single W adatom on Al(111) with 0.25 ML Cu substituted into the top layer
functional: r²SCAN+rVV10
remark: not checked against measurements; the adatom is metastable, as it's lower once it enters or rearranges the surface; it may sink or react before it hops; a lower route may have been missed; the added element's arrangement is assumed
adatom–substrate atom exchange barrier: 0.252 eV